Simulation summary

Q: What does r2SCAN+rVV10 give for LiYF$_4$(101) (scheelite type) with a Ti(0001) overlayer (remark: this method failed a lab check: a work of adhesion's change between two substrates)?
A: The work of separation is 1.09 J/m², the work of adhesion (at most twice the metal's surface energy) is 1.09 J/m² and the contact angle is 123 degrees.